{"compound": "Sr-Ca-Pt-Cd compound SrCaPt₂Cd", "space_group": "Imm2", "method": "SevenNet-0 (machine-learned potential)", "bulk modulus [GPa]": 69}